Computed values

bare Ni(111), ordered monolayer of the thiol C11H22S (R-SH → RS* + ½ H2, R = undec-10-enyl), 4.81 molecules per nm², 1 per cell
functional: BEEF-vdW on rev-vdW-DF2 geometries
remark: not checked against measurements; uncertain by about 0.2 μB
m_spin(coated FM slab) − m_spin(uncoated FM slab): -0.4 μB per molecule